With r2SCAN+rVV10, we obtain for the reaction O-Si(SiCl3)Cl2* + OH → O-Si(SiCl3)Cl(OH)* + Cl (ligand's substitution by a radical; following O-H* + Si2Cl6 → O-Si(SiCl3)Cl2* + HCl; the grafted Si is bonded to one O of the surface; SiCl3 = trichlorosilyl) on α-cristobalite SiO2(101) with a single-silanol surface concentration of 4.9 × 10¹⁴ cm⁻² (lateral cell size 1.63 nm²) (remark: so low a frequency is only rough) a saddle-point imaginary-mode frequency (lower bound) of 66 cm-1.